Simulation summary

At the PBEsol level, Mg4ZnS3Se2 (R3m) (+1% biaxial strain in the (0001) plane) (remark: without LO-TO splitting) shows a highest-frequency Γ mode without LO–TO splitting of 387 cm^-1.

According to HSE06, VAu3S3Se (#160) (remark: without LO-TO splitting) has a highest-frequency Γ mode without LO–TO splitting of 385 cm^-1.

According to r²SCAN+D4, BiLiS2 (#166) (remark: without LO-TO splitting) has a highest-frequency Γ mode without LO–TO splitting of 588 cm^-1.

At the PET-OMAD-S (machine-learned potential) level, BiLiCa (#139) (on the lattice of CaMgBi) (remark: without LO-TO splitting) shows a highest-frequency Γ mode without LO–TO splitting of 277 cm^-1.

At the PBEsol level, LiZr3 (Pmmn) (remark: without LO-TO splitting) shows a highest-frequency Γ mode without LO–TO splitting of 375 cm^-1.

According to PBEsol, LaCu2Sn3 (P6/mmm) (remark: without LO-TO splitting) has a highest-frequency Γ mode without LO–TO splitting of 200 cm^-1.

According to r2SCAN, Al6N5P (#157) (-2.4% biaxial strain in the (0001) plane) (remark: without LO-TO splitting) has a highest-frequency Γ mode without LO–TO splitting of 773 cm^-1.

According to r2SCAN, Y2Co4AlGa3 (Amm2) (on the lattice of Y2Rh4AlGa3) (remark: without LO-TO splitting) has a highest-frequency Γ mode without LO–TO splitting of 333 cm^-1.

At the r2SCAN level, In2Li2Se3Te (#5) (remark: without LO-TO splitting) shows a highest-frequency Γ mode without LO–TO splitting of 336 cm^-1.

At the PET-OMat-S (machine-learned potential) level, Ta3CN2 (Amm2) (remark: without LO-TO splitting) shows a highest-frequency Γ mode without LO–TO splitting of 727 cm^-1.

At the MACE-MPA-0 (machine-learned potential) level, Zn2Ba2As2O (#139) (remark: without LO-TO splitting) shows a highest-frequency Γ mode without LO–TO splitting of 288 cm^-1.

At the r2SCAN level, Mg3BN3 (#176) (at 12 GPa) (remark: without LO-TO splitting) shows a highest-frequency Γ mode without LO–TO splitting of 1065 cm^-1.

According to SevenNet-0 (machine-learned potential), antifluorite Li2Te (-0.5% biaxial strain in the (001) plane) (remark: without LO-TO splitting) has a highest-frequency Γ mode without LO–TO splitting of 243 cm^-1.

According to PBEsol, Al3Zn2Ba (#191) (remark: without LO-TO splitting) has a highest-frequency Γ mode without LO–TO splitting of 311 cm^-1.

At the HISS level, SnSc2As (#166) (remark: without LO-TO splitting) shows a highest-frequency Γ mode without LO–TO splitting of 278 cm^-1.

At the r2SCAN level, ordered Sn0.375Si0.625 (#160) (at 4 GPa) (remark: without LO-TO splitting) shows a highest-frequency Γ mode without LO–TO splitting of 489 cm^-1.

According to r2SCAN, ZnPbCdMgSe4 (#82) (+2% uniaxial strain along [110], other dimensions held) (remark: without LO-TO splitting) has a highest-frequency Γ mode without LO–TO splitting of 259 cm^-1.

At the PET-OMat-S (machine-learned potential) level, TlAlPAs (Cc) (remark: without LO-TO splitting) shows a highest-frequency Γ mode without LO–TO splitting of 417 cm^-1.

According to rVV10, Sr3Bi2Se6 (R-3m) (-1.5% uniaxial strain along [1-100]) (remark: without LO-TO splitting) has a highest-frequency Γ mode without LO–TO splitting of 193 cm^-1.

According to PBEsol, HgCd2MgS4 (#121) (+0.5% biaxial strain in the (001) plane) (remark: without LO-TO splitting) has a highest-frequency Γ mode without LO–TO splitting of 339 cm^-1.

At the PBEsol level, GaZr2N (#166) (remark: without LO-TO splitting) shows a highest-frequency Γ mode without LO–TO splitting of 526 cm^-1.

At the HSE06 level, Ni2C (#140) (remark: doubtful; without LO-TO splitting) shows a highest-frequency Γ mode without LO–TO splitting of 397 cm^-1.

According to HSEsol, GaCo2Ge2 (#164) (remark: without LO-TO splitting) has a highest-frequency Γ mode without LO–TO splitting of 325 cm^-1.

At the PBEsol level, Sc2Sr3O5Te (#123) (remark: without LO-TO splitting) shows a highest-frequency Γ mode without LO–TO splitting of 741 cm^-1.